Crystal, Symmetry, Case, Method, Result, expt.
NaLiZrSe3, C2/m, "+1.6% biaxial strain in the (001) plane, other dimensions held", hybrid DFT (HSE06), calculated lowest direct bandgap 2.205 eV; elastic strain energy 3.675 meV/atom; mean in-plane normal stress in the tension-positive convention 1.587 GPa, -
SnSrNa₂Br₆, "R3, #146", -, rev-vdW-DF2, calculated lowest direct bandgap 3.380 eV, -
InP, P42/mnm, -, r2SCANh, calculated lowest direct bandgap 1.675 eV, InP (F-43m): band gap = 1.34 eV (298 K)
LaSbS₂F₂, "Pmn2₁, #31", +0.75% biaxial strain in the (001) plane, DD-r2SCANH, calculated lowest direct bandgap 2.983 eV, -
ZnCdMg₂Se₄, "R3m, #160", -, PBEsol+D3(BJ), calculated lowest direct bandgap 0.662 eV, -
InLuSe₂, "R3m, #160", -1% biaxial strain in the (0001) plane, hybrid DFT (HSE06), calculated lowest direct bandgap 2.328 eV; elastic strain energy 1.407 meV/atom; mean in-plane normal stress in the tension-positive convention -0.820 GPa, -
Na2Ge2O5, C2/m, on the lattice of Na2Ti2O5, hybrid DFT (HSE06), calculated lowest direct bandgap 2.499 eV, -
LiH, "R3m, #160", "-4.5% biaxial strain in the (0001) plane, other dimensions held", hybrid DFT (HSE06), calculated lowest direct bandgap 4.293 eV; elastic strain energy 12.83 meV/atom; mean in-plane normal stress in the tension-positive convention -6.170 GPa, -
TlCs₂Cl₃, "Immm, #71", +1.5% biaxial strain in the (001) plane, SCAN0, calculated lowest direct bandgap 6.085 eV, -
LuZnNO, "Pmma, #51", -, rev-vdW-DF2, calculated lowest direct bandgap 1.022 eV, -
MgLiNaSe₂, "P3m1, #156", -, ωB97X, calculated lowest direct bandgap 7.699 eV, -
PbSiO₄, "Cmmm, #65", on the lattice of SnSiO4, HISS, calculated lowest direct bandgap 3.943 eV, -
CsGeSbI₆, "P312, #149", -, r2SCAN0, calculated lowest direct bandgap 3.938 eV, -
RuS₂, "Pnnm, #58", -, GLLB-SC, calculated lowest direct bandgap 2.471 eV, RuS2 (Pa-3): smallest direct gap = 1.85 eV
LiAsCO, "Cmcm, #63", -, HSE06+D3(BJ), calculated lowest direct bandgap 2.977 eV; hole effective mass (harmonic mean over directions) 0.660 mₑ; VRH shear modulus G 7.23 GPa; aggregate Young's modulus Y (VRH) 19.90 GPa; VRH Poisson's ratio 0.377, -
orthorhombic SiSe₂, -, -, HSE06+D3(BJ), calculated lowest direct bandgap 2.930 eV, -
Al₂PAs, "Pmc2₁, #26", +1.5% uniaxial strain along [100], hybrid DFT (HSE06), calculated lowest direct bandgap 2.315 eV, -
BaPdO3, R-3, on the lattice of CaPdO3, hybrid DFT (HSE06), calculated lowest direct bandgap 2.534 eV, -
GeSi₄C₄Sn, "I4̄, #82", -0.75% uniaxial strain along [001], hybrid DFT (HSE06), calculated lowest direct bandgap 1.922 eV, -
Al₅InAs₃P₃, "P3m1, #156", -, r2SCAN+D3(BJ), calculated lowest direct bandgap 1.786 eV, -
BiSrKI₆, "P312, #149", on the lattice of KCaBiI6, DFT-PBEsol, calculated lowest direct bandgap 2.850 eV, -
AuRb₂I, "R3̄m, #166", -, r2SCAN+D4, calculated lowest direct bandgap 3.348 eV, -
ilmenite-type ZnGeO₃, "R3̄, #148", +2.4% biaxial strain in the (0001) plane, DFT (LDA), calculated lowest direct bandgap 2.191 eV, -
full-Heusler BiAuSr₂, -, on the lattice of Sr2AuSb, r2SCAN0, calculated lowest direct bandgap 1.480 eV, -